DFT results

| Compound | Space group | System | Method | Remark | Result |
|---|---|---|---|---|---|
| Au2LaLuO6 | R32 | - | SevenNet-l3i5 (machine-learned potential) | - | atomic volume 13.6 A^3/atom |
| Pt4CoCu5 | C2/m | - | SevenNet-l3i5 (machine-learned potential) | - | bulk modulus K 180 GPa |
| AuNi8PdSn2 | P-1 | at 2.5 GPa | SOGGA | - | atomic volume 12.4 A^3/atom |
| TiGaCl6 | R-3 | - | DFT (PBEsol) | - | lowest q = 0 optical phonon frequency ν_opt (minus sign if imaginary) 83.73 1/cm |
| La2Pt8NiPd | P63/mmc | - | DFT (r2SCAN) | - | formation energy per atom -0.77 eV/atom |
| Ge2Pb3Sn | I-4m2 | - | DFT (LDA) | - | density of states within about 0.2 eV of the Fermi energy 0.258 states/eV per atom |
| Au6PdTi | C2/m | +2% uniaxial strain along [100] | EAM (force field) | - | E(ε) − E(0) 1.269 meV per atom; uniaxial stress (tension positive) 1.203 GPa |
| VS2H | R3m | +2% uniaxial strain along [1-100] | DFT (r2SCAN) | doubtful | electron band mass 1.03 mₑ |
| CoMn2Ni3 | Cmmm | - | DFT (PBEsol) | - | atomic volume 10.8 A^3/atom |
| D019 Ti3Sn | P63/mmc | +0.75% uniaxial strain along [0001] | DFT (r2SCAN) | - | atomic volume 17.9 A^3/atom |
| C8H18N2Te4 | C2/m | at 1 GPa | HSE06+D3(BJ) | - | atomic volume 11.6 A^3/atom |
| AsCaGaO | P6_3mc | - | DFT (r2SCAN) | - | formation energy per atom -1.80 eV/atom |
| Ba3O8Pb2Sr | Amm2 | - | DFT (r2SCAN) | - | atomic volume 17.4 A^3/atom |
| BaCaPb | P4/nmm | - | HISS | - | bulk modulus K 27 GPa |
| CoCr4Ta5 | P4/mmm | - | PET-OMat-S (machine-learned potential) | - | formation energy per atom -0.07 eV/atom |
| Au2Ag3 | I4/mmm | - | DFT (r2SCAN) | - | formation energy per atom -0.06 eV/atom |
| Al5CoHf | P4/mmm | - | DFT (PBEsol) | - | atomic volume 15.7 A^3/atom |
| NbW3S5Te3 | P3m1 | - | r2SCAN+D3(BJ) | - | density of states within about 0.4 eV of the Fermi energy 0.270 states/eV per atom |
| BiTeSe3 | P21/m | - | DFT (r2SCAN) | - | calculated bandgap energy 0.00 eV |
| Fe6PdPt | Fm-3m | - | EAM (force field) | without LO-TO splitting | highest optical phonon frequency at Γ 272 1/cm |
| CuPdS4V2 | P312 | - | DFT (r2SCAN) | - | crystal density 5.221 g/cm3; average distance from each atom to its closest neighbor 2.255 Å; a-axis length 5.464 Å; lattice parameter c 14.76 Å; avg. NN distance at the Cu site (2 neighbors) 2.204 Å |
| Ni7Pd5Sc2Ti2 | I-42m | - | DFT (r2SCAN) | - | density of states within about 0.4 eV of the Fermi energy 0.727 states/eV per atom |
| LiLa2RuO6 | C2/m | -3.6% biaxial strain in the (001) plane, other dimensions held | DFT (r2SCAN) | - | net magnetic moment μ 0.30 μB per atom |
| C8H12Cl4N4O2V2 | P-1 | - | LDA+U | - | net magnetic moment μ 0.06 μB per atom |